Calculated properties

GGA-PBEsol gives Al<sub>4</sub>PBi<sub>2</sub>Sb (Pmm2, #25) a frequency of the lowest Γ-point optical mode (negative values denote imaginary frequencies) of 36.11 1/cm.

GGA-PBE predicts that InAlN<sub>2</sub> (indium aluminum nitride) (P3m1, #156) ((0001) in-plane biaxial strain of +2%, no out-of-plane cell relaxation) has a frequency of the lowest Γ-point optical mode (negative values denote imaginary frequencies) of 148.4 1/cm.

GGA-PBE gives ScGaO<sub>3</sub> (scandium gallium oxide) (R32, #155) (lattice fixed to that of InGaO<sub>3</sub>) a frequency of the lowest Γ-point optical mode (negative values denote imaginary frequencies) of 136.3 1/cm.

SCAN gives intermetallic Au<sub>3</sub>Cd (Pm-3m, #221) a frequency of the lowest Γ-point optical mode (negative values denote imaginary frequencies) of 63.00 1/cm.

PET-MAD-S 1.6+D3(BJ) (machine-learned potential) predicts that AlBNP (P-6m2, #187) (strained +4.5% in shear between [1-100] and [11-20]) has a frequency of the lowest Γ-point optical mode (negative values denote imaginary frequencies) of 46.52 1/cm.

PBEsol+D3(BJ) gives In<sub>4</sub>P<sub>2</sub>AsSb (R3m, #160) a frequency of the lowest Γ-point optical mode (negative values denote imaginary frequencies) of 28.38 1/cm.

PET-OMat-S (machine-learned potential) predicts that intermetallic MnPdCo<sub>2</sub> (P4mm, #99) has a frequency of the lowest Γ-point optical mode (negative values denote imaginary frequencies) of 77.71 1/cm.

MACE-MPA-0 (machine-learned potential) gives LaYTaNbO8 (P2) a frequency of the lowest Γ-point optical mode (negative values denote imaginary frequencies) of 99.59 1/cm.